Computed values

1. gold trisulfide (010) (Fdd2, #43), 3.6 Å thick film: PBE E_vac − E_VBM 5.7 eV
2. magnesium titanium trioxide, As on the O site in a sheet, on 1 of 18 sublattice sites: HSE06 (remark: doubtful) E_vac − E_VBM 4.7 eV